Simulation summary

formula, case, method, remark, segregation energy from a substitutional site in bulk NiSi (negative if bound) [eV]
Co substituting for Ni at the (101) twin boundary in MnP-type NiSi, "substituting on the most open Ni site, one solute atom per 1.01 nm²", r²SCAN, not checked against measurements, 0.32